DFT results

According to HSE06, Au on Si's site next to interstitial vanadium (V, which isn't a vacancy) in diamond cubic Si (space group Fd-3m) (charge 0, spin 1, about C3v symmetry, nucleus: Si with 4 Si at 2.32 to 2.42 Å and 1 V at 2.51 Å, 2.51 Å from the atom with the most spin, mean of 3 alike) (remark: the isotropic part lacks core polarization) has a ²⁹Si principal hyperfine coupling constant (smallest in magnitude) of 29.6 MHz, a ²⁹Si hyperfine parameter A2 (principal values ordered by magnitude) of 30.5 MHz and a ²⁹Si principal hyperfine coupling constant of largest magnitude of 36.5 MHz.
At the TASK on r2SCAN geometries level, Zn2SnO4 (P4122) with F replacing 6.25% of the O atoms, i.e. 3.1×10²¹ F atoms per cm³ (periodic array of neutral dopants, site beside 3 Zn and 1 Sn, at the undoped r2SCAN lattice, site symmetry 1, no spin-orbit coupling) (remark: not checked against measurements) shows a computed undoped band-gap energy Eg0 of 2.893 eV.